Sr3In4Ge2 in No. 12, (010) face, 4.6 Å thick by r²SCAN -> work function 3.1 eV
Lu2Pt in No. 62, (001) face, 12.7 Å thick by N12 -> work function 2.7 eV
YCu2Si2, (100) film, approximately 8 Å thick by PBEsol -> work function 4.2 eV
NbVC in No. 12, (010) face, 9.0 Å thick by PBEsol -> work function 3.5 eV
RhCoP in No. 129, (100) face, 3.5 Å thick by r2SCAN+SOC (remark: doubtful) -> work function 4.8 eV
Nb4VMn5 in No. 123, (101) face, 8.8 Å thick by AM05 -> work function 3.2 eV
Hf4AuGaN2 in No. 187, (11-20) face, 4.8 Å thick by PBEsol -> work function 3.7 eV
Hf2ZrRhAu2Al3 in No. 38, (010) face, 5.8 Å thick by optB88-vdW -> work function 3.9 eV
La5Ag4Sn in No. 123, (110) face, 10.5 Å thick by r²SCAN -> work function 3.1 eV
CaNi2In2 in No. 12, (010) face, 7.9 Å thick by PBEsol -> work function 3.8 eV
Nb2TiMoC4 in No. 119, (100) face, 4.4 Å thick by r²SCAN (remark: doubtful) -> work function 3.4 eV
HfZr3Nb, (010) film, ≈14-Å-thick layer with the outermost Zr substituted by Sc, indices in the ordered crystal's lattice basis by HSE06 -> work function 3.7 eV